We ran DFT-PBEsol on the LiCuAs (331) surface (F-43m) (remark: perhaps lowered by a distortion) and found that its surface energy σ is 0.7 J m-2.